Calculated properties

We ran LAK on wurtzite-derived Mg₂PN₃ and found that its onset of strong absorption (10 per μm) is 5.997 eV, its reflectance at 589 nm is 10.79 %, its refractive index at 589 nm is 1.978, its extinction coefficient at 589 nm is 0.000, its refractive index at 193 nm is 2.626 and its extinction coefficient at 193 nm is 0.391.

When AgCuBi2O2Se2 (P-4m2) is calculated with MACE-MPA-0 (machine-learned potential), the formation energy is -0.71 eV/atom.